| Compound | Space group | Method | Remark | Pugh ratio (K/G) | vl [km/s] | Shear sound velocity [km/s] | Average elastic wave velocity vm [km/s] | Debye temperature [K] | Lower limit of lattice thermal conductivity [W/m-K] |
|---|---|---|---|---|---|---|---|---|---|
| SrBi2S4 | Cmcm | r²SCAN+rVV10 | - | 2.32 | 4.14 | 2.17 | 2.43 | 244 | 0.54 |
| monoclinic Ga2Au4Zr3 | C2/m | r²SCAN | metallic, and in good metals electrons carry most of the heat | 2.32 | 4.26 | 2.23 | 2.49 | 282 | 0.70 |
| orthorhombic Al5Pt3Ba | Cmcm | r²SCAN | metallic, and in good metals electrons carry most of the heat | 2.32 | 4.57 | 2.39 | 2.68 | 297 | 0.72 |
| orthorhombic NiEuSi2 | Cmcm | r²SCAN | metallic, and in good metals electrons carry most of the heat | 1.54 | 5.48 | 3.23 | 3.58 | 413 | 1.0 |
| Sc3Rh2Ga4 | C2/m | r²SCAN | metallic, and in good metals electrons carry most of the heat | 2.26 | 5.19 | 2.74 | 3.06 | 355 | 0.90 |
| tetragonal AuNb3Ta2 | P4/mmm | r²SCAN | metallic, and in good metals electrons carry most of the heat | 4.32 | 4.40 | 1.85 | 2.09 | 238 | 0.66 |
| tetragonal ordered Hf1.5Zr0.5Au | P4mm | r²SCAN | metallic, and in good metals electrons carry most of the heat | 2.30 | 3.98 | 2.09 | 2.34 | 254 | 0.61 |
| tetragonal calcium methanoate | P4_32_12 | r²SCAN+rVV10 | - | 2.86 | 5.07 | 2.48 | 2.78 | 368 | 1.1 |
| Ag3CuSe2 | I4132 | r²SCAN | - | 3.74 | 3.01 | 1.34 | 1.51 | 164 | 0.42 |
| TiIrPdZn | I-4m2 | r²SCAN | metallic, and in good metals electrons carry most of the heat | 2.54 | 5.16 | 2.62 | 2.94 | 361 | 0.98 |
| rhombohedral Zr4InTe8 | R-3m | r²SCAN+rVV10 | metallic, and in good metals electrons carry most of the heat | 1.15 | 2.94 | 1.87 | 2.05 | 191 | 0.36 |
| tetragonal RuGdSi | P4/nmm | r²SCAN | metallic, and in good metals electrons carry most of the heat | 1.66 | 4.72 | 2.72 | 3.02 | 334 | 0.78 |